First-principles data

amorphous Ga-Zn oxide (Ga:Zn = 1:2), O atom (neighbours Zn at 1.80 Å (which has 3 O), Ga at 1.89 Å (4 O), Zn at 1.99 Å (5 O), Zn at 2.16 Å (4 O); 3.59 Å from the defect) at an O vacancy (charge +2; the missing O was bonded to 1 Ga and 3 Zn; nearest metals Zn at 2.5 Å, Zn at 2.7 Å, Zn at 2.8 Å, Zn at 2.9 Å and Ga at 3.0 Å)
functional: LAK on r²SCAN geometries
remark: such values missed their lab check; a learned potential made the glass; includes a lasting rearrangement of the glass
¹⁷O C_Q: 2.84 MHz
η (EFG): 0.69

In-Zn-O in the amorphous phase (In:Zn at. ratio 1:2), O atom (bonded to 2 In and 2 Zn at 1.95 to 2.48 Å), defect-free, quenched sample 6
functional: LAK on r²SCAN geometries
remark: such values missed their lab check; a learned potential made the glass
¹⁷O C_Q: 1.99 MHz

amorphous In-Ga-Zn oxide (In:Ga:Zn = 1:3:2), O atom (bonded to 1 Ga and 3 Zn; 2.92 Å from the defect) at an O vacancy holding two H (charge 0; as two H on metals; the missing O was bonded to 2 Ga and 2 Zn; nearest metals Zn at 1.9 Å, Ga at 2.0 Å, Ga at 2.1 Å, Zn at 2.4 Å and Zn at 3.4 Å)
functional: HSE06 on r²SCAN geometries
remark: such values missed their lab check; a learned potential made the glass
¹⁷O C_Q: 3.53 MHz

non-crystalline In–Ga–Zn oxide with [In]:[Ga]:[Zn] = 2:1:2, O atom (bonded to 1 Ga and 2 Zn at 1.91 to 1.97 Å), defect-free, quenched sample 6
functional: r²SCAN with semicore states
remark: such values missed their lab check; a learned potential made the glass
¹⁷O C_Q: -1.90 MHz

In-Zn-O in the amorphous phase (In:Zn at. ratio 1:3), O atom (bonded to 4 Zn; 2.69 Å from the defect) at interstitial H (charge +1; as a hydroxyl; nearest metals Zn at 2.3 Å, Zn at 2.5 Å, Zn at 2.5 Å, Zn at 2.5 Å and In at 2.6 Å)
functional: r2SCAN meta-GGA
remark: such values missed their lab check; a learned potential made the glass
¹⁷O C_Q: -2.29 MHz
η (EFG): 0.34

amorphous-phase In$_2$O$_3$, O atom (bonded to 3 In; to 4 In without the defect; 1.52 Å from the defect) at an O vacancy (charge +2; the missing O was bonded to 4 In; nearest metals In at 2.4 Å, In at 2.4 Å, In at 2.4 Å, In at 2.5 Å and In at 3.1 Å)
functional: r2SCAN meta-GGA
remark: such values missed their lab check; a learned potential made the glass
¹⁷O C_Q: 3.52 MHz
η (EFG): 0.15

amorphous In-Ga-Zn oxide (In:Ga:Zn = 1:2:1), O atom (bonded to 2 In and 1 Ga; 3.29 Å from the defect) at interstitial H (charge -1; as H on metal; nearest metals Ga at 1.7 Å, In at 2.1 Å, Zn at 3.5 Å, Ga at 3.6 Å and Ga at 3.8 Å)
functional: r2SCAN meta-GGA
remark: such values missed their lab check; a learned potential made the glass; usually not the lowest form at this charge; includes a lasting rearrangement of the glass
¹⁷O C_Q: 5.11 MHz
η (EFG): 0.64

non-crystalline In–Ga–Zn oxide with [In]:[Ga]:[Zn] = 2:3:1, O atom (bonded to 1 In and 2 Ga; 3.83 Å from the defect) (the lower in coupling of 2 such) at interstitial H (charge +1; as a hydroxyl; nearest metals Ga at 2.5 Å, In at 2.6 Å, In at 2.6 Å, In at 2.8 Å and Zn at 3.2 Å)
functional: r2SCAN meta-GGA
remark: such values missed their lab check; a learned potential made the glass; includes a lasting rearrangement of the glass
¹⁷O C_Q: 4.57 MHz
η (EFG): 0.49

amorphous Ga-Zn oxide (Ga:Zn = 1:1), O atom (bonded to 1 Ga and 3 Zn; 3.46 Å from the defect) at interstitial H (charge -1; as H on metal; nearest metals Zn at 1.7 Å, Ga at 1.8 Å, Zn at 2.6 Å, Ga at 2.7 Å and Zn at 2.7 Å)
functional: r2SCAN meta-GGA
remark: such values missed their lab check; a learned potential made the glass; usually not the lowest form at this charge; the sign means little, as η is near 1
¹⁷O C_Q: -2.84 MHz
η (EFG): 0.93

non-crystalline In–Ga–Zn oxide with [In]:[Ga]:[Zn] = 1:1:4, O atom (bonded to 1 In and 3 Zn at 1.91 to 2.10 Å), defect-free, quenched sample 6
functional: LAK on r²SCAN geometries
remark: such values missed their lab check; a learned potential made the glass
¹⁷O C_Q: 3.36 MHz

non-crystalline In–Ga–Zn oxide with [In]:[Ga]:[Zn] = 1:4:1, O atom (bonded to 1 In, 1 Ga and 1 Zn; 3.44 Å from the defect) at an O vacancy holding one H (charge +1; as H on metal; the missing O was bonded to 2 Ga; nearest metals Ga at 1.8 Å, Ga at 2.4 Å, Zn at 2.7 Å, Ga at 2.9 Å and Zn at 3.0 Å)
functional: LAK on r²SCAN geometries
remark: such values missed their lab check; a learned potential made the glass
¹⁷O C_Q: 5.50 MHz

In-Zn-O in the amorphous phase (In:Zn at. ratio 2:1), O atom (bonded to 1 In and 2 Zn; 3.00 Å from the defect) at interstitial H (charge -1; as H on metal; nearest metals Zn at 1.8 Å, In at 1.9 Å, Zn at 2.3 Å, Zn at 2.9 Å and In at 3.5 Å)
functional: HSE06 on r²SCAN geometries
remark: such values missed their lab check; a learned potential made the glass; usually not the lowest form at this charge
¹⁷O C_Q: -2.80 MHz